Calculated properties

Crystal, Space group, System, Theory, Mean lattice thermal conductivity in r2SCAN at 300 K [W/(m K)], Lattice thermal conductivity in its worst direction at 300 K by the Boltzmann equation in r2SCAN [W/(m K)], Ratio of the best direction's lattice thermal conductivity to the worst's at 300 K by the Boltzmann equation in r2SCAN, "Mean width of the phonons, as a share of their frequency, at 300 K by the Boltzmann equation in r2SCAN [%]", Share of the lattice thermal conductivity that is tunnelling between modes at 300 K by the Boltzmann equation in r2SCAN [%]
AgGaTeSe, Cc, temperature: 300, Boltzmann equation in r2SCAN, 1.09, 1.03, 1.10, 4.12, 8.72